Computed values

Task: estimate the HSE06 result for a near-interface Ge DB (three Ge back bonds) with extra Cl in GeO2/Ge(001) (1.4 angstroms inside the germanium from interface 2) (remark: one site in one model; shallow levels aren't counted; a lower structure may be missing).
Answer: stable charge across the gap of Ge 0.00 e